According to HISS, PdNiAu6 (space group I4/mmm) has a theoretical bandgap energy of 0.00 eV.
At the PBEsol level, the (11-20) surface plane of FeCo<sub>3</sub>Ni<sub>2</sub> (space group P3m1, #156) (7.4-Å-thick slab) shows a γ<sub>surf</sub> of 2.80 J/m2.
At the PBEsol+SOC level, UAu<sub>2</sub> (space group P6/mmm, #191) (remark: not the ground state) shows a net magnetic moment μ of 0.66 μB per atom.
According to AM05, the (10-11) surface plane of Li<sub>2</sub>CaAg<sub>2</sub>P<sub>2</sub> (space group R-3m, #166) (10.9-Å-thick slab) has a theoretical bandgap energy of 0.44 eV.